Simulation summary

FeCuSb2Te2 [Pmc21] was studied in LDA (remark: not the ground state; doubtful: it includes the strain energy of another functional's geometry), where its ΔH_mix relative to CuSbTe (Pnma) and FeSbTe (Pnma) equals 10.36 meV atom⁻¹.